Calculated properties

An O atom (bonded to 1 In, 1 Ga and 1 Zn; 3.64 Å from the defect) at interstitial H (charge +1; as a hydroxyl; nearest metals Ga at 2.3 Å, Ga at 2.4 Å, In at 2.6 Å, Ga at 3.0 Å and Ga at 3.0 Å) in amorphous InGaZnO4 (cooled at 3 K/ps) was studied in HSE06 on r2SCAN geometries (remark: such values missed their lab check; a learned potential made the glass), where its ¹⁷O NMR quadrupolar coupling parameter C_Q equals 5.86 MHz.